First-principles data

[r2SCAN] TaGe2–ZnS (001) interface: interfacial energy per unit area (γ_int) = 1.10 J/m2
[r²SCAN+rVV10 with HSE06 band edges] cubic CaS (100) contacted by tetragonal YSi2 (001), fit 2 (remark: this method failed a lab check: a barrier's change between two metals on one substrate): Schottky barrier Φ_n = 1.52 eV, Schottky barrier Φ_p = 1.87 eV
[r²SCAN+rVV10] cubic GaP (110) grown on cubic LaAlO3 (110): work of separation per unit area = 1.57 J/m2, minimum distance across the interface d_min = 1.96 Å, dipole potential step across the interface = 1.70 eV
[r²SCAN+rVV10 with HSE06 band edges] cubic GaAs (110)/tetragonal RuIn3 (101) heterojunction: valence band step from RuIn3 to GaAs = -0.233 eV, conduction band step from RuIn3 to GaAs = 0.513 eV
[r²SCAN+rVV10] tetragonal Fe2B (001) grown on cubic HfRu (100): work of separation per unit area = 4.80 J/m2, minimum distance across the interface d_min = 2.14 Å, work function of Fe2B minus that of HfRu = 1.32 eV
[r²SCAN+rVV10] I-42d CdSnAs2(101) on F-43m ScPdSb(110): work of separation per unit area = 1.39 J/m2, minimum distance across the interface d_min = 2.52 Å, dipole potential step across the interface = 0.535 eV
[r²SCAN+rVV10] tetragonal Hf5Te4 (110) grown on tetragonal CuMnAs (001): work of separation per unit area = 1.75 J/m2, minimum distance across the interface d_min = 2.65 Å, work function of Hf5Te4 minus that of CuMnAs = -1.19 eV
[r²SCAN+rVV10 with HSE06 band edges] monoclinic ZrO2 (110)/tetragonal NaMgAs (101) heterojunction: valence band step from NaMgAs to ZrO2 = -2.91 eV, conduction band step from NaMgAs to ZrO2 = 0.535 eV
[r²SCAN+rVV10] C40 NbGe2 (0001) grown on orthorhombic RuGa2 (001), fit 2 (remark: this method failed a lab check: work of separation): work of separation per unit area = 3.85 J/m2
[r²SCAN+rVV10] Fm-3m VH2(111) on R-3c Ti2O3(0001): work of separation per unit area = 1.82 J/m2, minimum distance across the interface d_min = 2.18 Å, work function of VH2 minus that of Ti2O3 = 1.04 eV
[r²SCAN+rVV10 with HSE06 band edges] hexagonal MgTe (10-10) contacted by hexagonal WB2 (0001), fit 3 (remark: this method failed a lab check: a barrier's change between two metals on one substrate): Schottky barrier Φ_n = 1.45 eV, Schottky barrier Φ_p = 1.66 eV
[r²SCAN+rVV10] trigonal Sc2C (0001) grown on monoclinic Al2O3 (100) (remark: this method failed a lab check: work of separation): work of separation per unit area = 1.13 J/m2
[r²SCAN+rVV10 with HSE06 band edges] interface between Mo (110) and Y2SiO5 (001) (X2 oxyorthosilicate type): Schottky barrier Φ_n = 2.98 eV
[r²SCAN+rVV10 with HSE06 band edges] tetragonal RbAgO (110) contacted by hexagonal MoC (10-10) (remark: this method failed a lab check: a barrier's change between two metals on one substrate): Schottky barrier Φ_n = 1.69 eV, Schottky barrier Φ_p = 1.19 eV
[HSE06 + spin-orbit coupling] junction between Al0.125Ga0.875As0.5625Sb0.4375 and In0.125Al0.875P0.75Sb0.25 on a (001) GaAs substrate: conduction band step from Al0.125Ga0.875As0.5625Sb0.4375 to In0.125Al0.875P0.75Sb0.25 = -0.310 eV, valence band step from In0.125Al0.875P0.75Sb0.25 to Al0.125Ga0.875As0.5625Sb0.4375 = 0.767 eV, computed band gap of Al0.125Ga0.875As0.5625Sb0.4375 = 1.00 eV, computed band gap of In0.125Al0.875P0.75Sb0.25 = 1.46 eV
[r²SCAN+rVV10] delafossite PtCoO2 (0001) grown on layered antiperovskite Na4OI2 (001), fit 2: minimum distance across the interface d_min = 2.60 Å, dipole potential step across the interface = 2.45 eV